Simulation summary

InGaZnO4 in the R3m structure with 11.1% Mn occupancy of the In positions (dopant density 1.4×10²¹ cm⁻³), host crystal with unmixed Ga and Zn layers at its undoped r2SCAN lattice constants, regularly spaced neutral dopants, without spin-orbit effects / LAK on r²SCAN geometries (remark: not checked against measurements) / Mn character of the CBM 1.1 % / conduction band edge spin splitting (minority minus majority) 0.011 eV